First-principles data

1. gaseous 2-C5F8, name: octafluoro-2-pentyne: binary-encounter-Bethe (BEB) theory on G0W0 levels//ωB97X-D3(BJ) (remark: not checked against measurements) total electron-impact ionization cross section at 200 eV 15.0 Å², total electron-impact ionization cross section at 500 eV 9.94 Å², total electron-impact ionization cross section at 1000 eV 6.34 Å²
2. gaseous HCOF, name: formyl fluoride: binary-encounter-Bethe (BEB) theory on G0W0 levels//ωB97X-D3(BJ) (remark: not checked against measurements) total electron-impact ionization cross section at 200 eV 4.04 Å², total electron-impact ionization cross section at 500 eV 2.61 Å², total electron-impact ionization cross section at 1000 eV 1.65 Å²
3. gaseous TeF5, name: tellurium pentafluoride: binary-encounter-Bethe (BEB) theory on G0W0 levels//ωB97X-D3(BJ) (remark: not checked against measurements) total electron-impact ionization cross section at 200 eV 8.49 Å², total electron-impact ionization cross section at 500 eV 5.62 Å², total electron-impact ionization cross section at 1000 eV 3.58 Å²